Computed values

## Pb3C2Ge (space group P3m1), (11-20) surface, 4.0 Å film
PET-OMat-S (machine-learned potential) results
E_surf: 0.5 J/m^2